Calculated properties

PBEsol + dilute-defect thermodynamics predicts that tetragonal Al3Ti (space group #139) (D0_22 structure, 0.2 at.% excess Al) (remark: the same calculation in r2SCAN missed its lab check on diffusion in compounds; a lower path may exist) has a Q_eff for c-axis diffusion via divacancies at 300 °C, E_f + E_m of 4.97 eV.

RPBE + dilute-defect thermodynamics predicts that Al3Nb (space group I4/mmm) (0.2 at.% excess Nb, D022 structure) (remark: the same calculation in r2SCAN missed its lab check on diffusion in compounds; a lower path may exist) has a Q_eff for c-axis diffusion via divacancies at 300 °C, E_f + E_m of 7.27 eV.

PBEsol + dilute-defect thermodynamics gives orthorhombic TiSi2 (space group #70) (0.2 at.% Si-rich, lattice parameters ordered a < b < c) (remark: the same calculation in r2SCAN missed its lab check on diffusion in compounds; a lower path may exist) a Q_eff for c-axis diffusion via divacancies at 300 °C, E_f + E_m of 5.25 eV.

r2SCAN + dilute-defect thermodynamics gives orthorhombic Ni5Al3 (space group #65) (off-stoichiometric with 0.2 at% extra Ni, axes chosen so that a < b) (remark: this method missed its lab check on diffusion in compounds; a lower path may exist) a Q_eff for c-axis diffusion via divacancies at 300 °C, E_f + E_m of 3.64 eV and an effective diffusion activation energy, interstitial Al, c direction, 300 °C, including formation and migration contributions of 5.86 eV.

r2SCAN + dilute-defect thermodynamics predicts that cubic CoSi (space group #198) (0.2 atomic percent excess silicon) (remark: this method missed its lab check on diffusion in compounds; a lower path may exist) has a total effective activation energy for diffusion by vacancy pairs (divacancies) at 300 °C, formation plus migration of 3.77 eV.

PBEsol + dilute-defect thermodynamics predicts that OsSi (space group Pm-3m) (0.2 at.% excess Os) (remark: the same calculation in r2SCAN missed its lab check on diffusion in compounds; a lower path may exist) has a total effective activation energy for diffusion by vacancy pairs (divacancies) at 300 °C, formation plus migration of 5.04 eV and an Arrhenius activation energy of diffusion by Os interstitials at 300 °C, including defect formation and migration of 8.13 eV.

r2SCAN + dilute-defect thermodynamics predicts that cubic AuAl2 (space group #225) (0.2 atomic percent excess aluminum) (remark: this method missed its lab check on diffusion in compounds; a lower path may exist) has a total effective activation energy for diffusion by vacancy pairs (divacancies) at 300 °C, formation plus migration of 4.21 eV.

RPBE + dilute-defect thermodynamics gives orthorhombic Ni2Si (space group #62) (0.2 atomic percent excess silicon) (remark: the same calculation in r2SCAN missed its lab check on diffusion in compounds; a lower path may exist) an effective diffusion activation energy parallel to b at 300 °C, divacancy mechanism, including formation and migration terms of 3.28 eV.

r2SCAN + dilute-defect thermodynamics predicts that Mo5Si3 (space group I4/mcm) (0.2 at.% excess Si) (remark: this method missed its lab check on diffusion in compounds; a lower path may exist) has a Q_eff for c-axis diffusion via divacancies at 300 °C, E_f + E_m of 5.09 eV.

PBEsol + dilute-defect thermodynamics gives rhombohedral Al5Mo (space group #167) (0.2 atomic percent excess aluminum) (remark: the same calculation in r2SCAN missed its lab check on diffusion in compounds; a lower path may exist) a Q_eff for basal-plane diffusion via divacancies at 300 °C, E_f + E_m of 5.02 eV and an E_a,eff(Mo_i, basal, 300 °C), formation + migration of 7.68 eV.

r2SCAN + dilute-defect thermodynamics gives cubic Zr3Al (space group #221) (0.2 atomic percent excess zirconium) (remark: this method missed its lab check on diffusion in compounds; a lower path may exist) a total effective activation energy for diffusion by vacancy pairs (divacancies) at 300 °C, formation plus migration of 5.77 eV.

RPBE + dilute-defect thermodynamics gives orthorhombic Al2Ti (space group #65) (off-stoichiometric with 0.2 at% extra Al, axes chosen so that a < b) (remark: the same calculation in r2SCAN missed its lab check on diffusion in compounds; a lower path may exist) an effective E_a of diffusion by the divacancy mechanism at 300 °C, a direction, sum of formation and migration energies of 3.73 eV and a total effective diffusion barrier (formation + migration) for Ti_i along [100] at 300 °C of 5.73 eV.